compound	case	method	remark	harmonic wavenumber (intensity-weighted mean) [cm-1]
p(2×2) asymmetric-dimer phase of bare Si(100)	band of the rock of CH3 bonded to N (mixed with the rock of CH3 bonded to C; rock of CH2 bonded to C and N; the higher in wavenumber of 2 such; 3 modes per cell) at the reacting site after the step Hf(NEtMe)4 → Hf(NEtMe)3* + NEtMe*, 1.2 nm² cell	r²SCAN+rVV10	the product may have lower forms	1223